Co (cobalt) [P6₃/mmc], [0001] step on the (101̄0) surface, (21̄1̄0) vicinal slab, no reconstruction, step height 1 layer, terrace width 3.7 Å, short first interlayer spacing on the terrace, second-lowest-energy step-edge termination (PBEsol), minimum coordination number 5 at Co; r²SCAN+rVV10 on rescaled PBEsol geometries (remark: such dipoles came out smaller than the few measured ones); step dipole moment per period (positive if it lowers the work function): 0.294 D
monoclinic hafnium oxide [P2₁/c], complex formed by an O vacancy and substitutional Ba on the Hf site, charge -3, spin 1/2, on the O site with 3 Hf at a mean 2.08 Å, about C1 symmetry, nucleus: O with 3 Hf at 2.06 to 2.11 Å, 3.69 Å from the atom with the most spin; PBEsol on HSE06 geometries; isotropic ¹⁷O hyperfine coupling a: -21.5 MHz; axial ¹⁷O hyperfine coupling b (A∥ = a + 2b): -4.05 MHz; quadrupole coupling eQVzz/h of ¹⁷O: 1.05 MHz; net spin on the atom (in its Voronoi cell): 0.067 electrons
P-4m2 GaAlAs₂ with 6.8×10²⁰ Si atoms/cm³ occupying 6.25% of the Ga positions, ordered alloy, periodically repeated neutral dopants, lattice constants fixed at the undoped r2SCAN values, no SOC; DFT-r2SCAN (remark: not checked against measurements; the sampled k-points may miss some valleys); Fermi level above the conduction band edge (undoped host with as many electrons in jellium): 0.434 eV
the gas-phase ligand exchange RhCl(CO)2 + In(CH3)3 → Rh(CH3)(CO)2 + In(CH3)2Cl; ωB97X-D3(BJ); Rh-C distance (new bond in the first product): 2.04 Å; Rh-C Mayer bond order (new bond in the first product): 0.86; Hirshfeld charge on the Rh in the first product: 0.23 e; In-Cl distance (new bond in the second product): 2.36 Å; In-Cl Mayer bond order (new bond in the second product): 0.92; Hirshfeld charge on the In in the second product: 0.62 e